| Crystal | System | Method | Remark | Elastic stiffness constant C11 [GPa] | Elastic stiffness constant C22 [GPa] | Elastic stiffness constant C33 [GPa] | Elastic stiffness constant C23 [GPa] | Elastic stiffness constant C13 [GPa] | Elastic stiffness constant C12 [GPa] |
|---|---|---|---|---|---|---|---|---|---|
| polar Pca2₁ Hf0.5Zr0.5O2 containing Y on 6.25% of cation sites together with compensating O-site vacancies on 1.56% of O sites | fully relaxed, one Hf15Zr15Y2O63 special quasirandom structure (SQS), single-domain, x_1 along the long axis and x_3 along P, with P referenced to fluorite | DFT-PBEsol | not checked against measurements | 360 | 371 | 367 | 126 | 116 | 146 |